DFT results

Calculations on monoclinic RbBaVS4 (No. 11) with r2SCAN+rVV10 yield a calculated min. direct gap of 1.86 eV.

With HSE06, we obtain for rhombohedral CdAlAsSe (No. 160) a calculated min. direct gap of 2.01 eV, a calculated SOC-corrected band gap of 1.89 eV and a calculated SOC-corrected minimum direct gap of 1.89 eV.

With HSE06, we obtain for hexagonal Y3AgSiSe7 (No. 173) a calculated min. direct gap of 2.63 eV and a calculated SOC-corrected band gap of 2.32 eV.

Calculations on orthorhombic Cs5NbO4F2 (No. 38) with HSE06 yield a calculated min. direct gap of 5.20 eV and a calculated SOC-corrected band gap of 5.20 eV.